compound; space group; system; functional; ΔE_sub [eV]
Tl3PO4; P63; Sb substituting for P, 1 in 4; DFT (PBEsol); 5.00
cubic Mg3ZnO4; P-43m; Cu on the Zn site, 1 in every 4 substituted; PET-OMat-S+D3(BJ) (machine-learned potential); 2.68